Calculated properties

Within LDA against the same mixture relaxed again, Rb2Mn3Te4 (Ibam) (compare: mixture) is found to have an energy in LDA above the mixture of its competing phases of -21 meV per atom.
cubic N8 Sc1 Zr6 (#225) (compare: mixture) was studied in LDA against the same mixture relaxed again, where its energy in LDA above the mixture of its competing phases equals 16 meV per atom.
hexagonal Cu2 La1 Mg1 (#194) (compare: mixture) was studied in LDA against the same mixture relaxed again, where its energy in LDA above the mixture of its competing phases equals 25 meV per atom.
orthorhombic C1 Nb3 Si1 (#63) (compare: mixture) was studied in LDA against the same mixture relaxed again, where its energy in LDA above the mixture of its competing phases equals -13 meV per atom.